DFT results

a single Mn adatom on Pt(111) under 1.5% of biaxial tension was studied in DFT (PBEsol), where its shortest interatomic distance to Pt at the equilibrium adsorption site (lowest in energy) equals 2.47 Å, its adatom height at the lowest-energy site, relative to the outermost atom of the clean surface equals 1.81 Å, its Bader charge at the preferred adsorption site equals 0.82 e, its magnitude of the Hirshfeld atomic spin population N↑ − N↓ of the adatom at the minimum-energy site equals 4.30 μB and its relative energy of the hcp site with respect to the fcc site equals -0.018 eV.